Simulation summary

formula, system, theory, vacuum work function [eV]
CoNiBr4, "sheet, +1.5% biaxial strain in its plane", LDA, 5.8